Simulation summary

r2SCAN+rVV10 gives BaSc2HfO6 (R32) an electron effective mass m* of 0.54 mₑ.